{"compound": "Al3Ag2Co", "space_group": "P3m1", "method": "PBEsol", "mean density of states in a window of roughly ±0.2 eV centred on EF [states/eV per atom]": 0.533, "spin polarization near EF [%]": -16.68, "highest spin magnetic moment among all atomic sites [μ_B]": 0.520}
{"compound": "ZnBa2TeO6", "space_group": "Fm-3m", "system": "-2% biaxial strain in the (001) plane", "method": "HSE06@PBE", "computed lowest direct band-gap energy E_dir [eV]": 2.461}